crystal & space group & system & lab value & method & remark & result \\
\hline
Ba$_2$Zn$_2$SiSn & No. 187 & - & - & PET-OMAD-S (machine-learned potential) & - & average volume per atom 28 Å³/atom \\
titanium nickel silicide (TiNi$_3$Si$_4$) & No. 6 & neutral titanium interstitial, 32-atom simulation cell & - & vdW-DF2 & doubtful: a label or description may not fit the structure that was computed & electronic DOS in a window of about ±0.4 eV centered on the Fermi energy 0.506 states/eV per atom \\
Ca$_4$Cu$_2$S$_5$O & No. 12 & - & - & r2SCAN & - & electronic DOS in a window of about ±0.4 eV centered on the Fermi energy 0.098 states/eV per atom \\
CaZn2GaSi & I-4m2 & (100) surface, 8.0 Å film & - & HSEsol & - & work function φ 4.1 eV \\
2H-MoTe2 & P63/mmc & Li substituting for Mo, 1 in 8 & - & rVV10 & - & energy of substitution 1.4 eV \\
ordered In₀.₂₅Ga₀.₂₅Al₀.₅P & P4̄m2 & neutral Al-site vacancy (site 2 of 3), 32-atom cell & - & PBEsol & - & calculated largest E$_g$ near the Fermi energy 0.425 eV; calculated E$_{LUMO}$ − E$_{HOMO}$ 0.000 eV \\
La₆OsI₁₀ & P1̄ & neutral point defect V_La (site 2 of 3), 34-atom cell, from the pure elements & - & PET-OMat-S+D3(BJ) (machine-learned potential) & - & formation enthalpy 2.3 eV \\
Cr$_5$BSi$_3$ & No. 193 & titanium on the chromium site (8-fold site), 1/20 substitution & - & PBEsol & - & energy of substitution -0.4 eV \\
indium gallium phosphide (InGa$_2$P$_3$) & No. 5 & (100) surface, 5.9 Å thick film & - & HSE06 & - & surface formation energy 0.8 J m⁻² \\
Sc3ZnO & P63/m & F substituting for O, 1 in 6 & - & PBEsol & - & electronic DOS in a window of about ±0.4 eV centered on the Fermi energy 0.918 states/eV per atom \\
CrAsTe & No. 198 & - & - & TASK & - & electron effective mass m* 1.28 m0 \\
Ni6SiSb & P4/mmm & Cu substituting for Si, 1 in 4 & - & r2SCAN & - & electronic DOS in a window of about ±0.4 eV centered on the Fermi energy 0.738 states/eV per atom \\
La2AuZnSi2 & P-6m2 & - & - & r2SCAN & - & electronic DOS in a window of about ±0.2 eV centered on the Fermi energy 0.750 states/eV per atom \\
intermetallic MgIrRhAl & No. 216 & - & - & PET-OMat-S (machine-learned potential) & - & polycrystalline longitudinal elastic wave velocity v$_l$ 5.415 km/s; transverse wave speed c$_T$ in a polycrystalline solid 3.059 km/s; Debye temperature from elastic wave velocities 418.2 K \\
Ga7AlP4As4 & P3m1 & - & - & r²SCAN+rVV10 & doubtful: it includes the strain energy of another functional's geometry & E$_{form}$ -0.5 eV atom⁻¹ \\
CoCuSn2 & P-3m1 & (10-10) surface, 13.8 Å film & - & r2SCAN & - & surface formation energy 1.2 J m⁻² \\
scandium sesquiselenide(010) surface & No. 70 & 8.0 Å thick film & bulk Sc2Se3 (Fddd): band gap = 2.13 eV & HISS & - & calculated smallest valence-to-conduction band gap at the same k-point 2.181 eV \\
perovskite YGaO$_3$(001) surface & - & 10.5 Å thick film & - & r2SCAN & - & surface formation energy 1.6 J m⁻² \\
Sr$_2$ZnNSb & No. 11 & neutral vacancy on the antimony sublattice, 30-atom simulation cell & - & TM & doubtful: the moment doesn't fit the electron count, so bands are partly filled on this k-mesh & net magnetic moment of the simulation cell (spin only) 0.828 μB; largest local spin magnetic moment μ$_{spin}$ 0.022 μB \\
Cu$_2$Ge$_3$O$_8$(100) surface & No. 12 & 14.4 Å thick film & - & mBEEF & not the ground state & largest local spin magnetic moment μ$_{spin}$ 0.708 μB \\
calcium iridium oxide (CaIrO$_4$) & No. 14 & (010) surface, 10.3 Å thick film & - & LDA & - & calculated VBM–CBM gap 0.0 eV \\
HfZrB4 & P6/mmm & (11-20) surface, 6.3 Å film & - & PBEsol & - & surface formation energy 3.9 J m⁻² \\
Mg2Cd3S4Se & R3m & (11-20) surface, 8.2 Å film & - & TPSS & - & electron affinity (EA) 3.8 eV \\
intermetallic ZrPd$_{14}$Sn & No. 123 & neutral vacancy on the palladium sublattice (site 4 of 5), 32-atom simulation cell & - & r²SCAN+SOC & - & electronic DOS in a window of about ±0.4 eV centered on the Fermi energy 0.893 states/eV per atom \\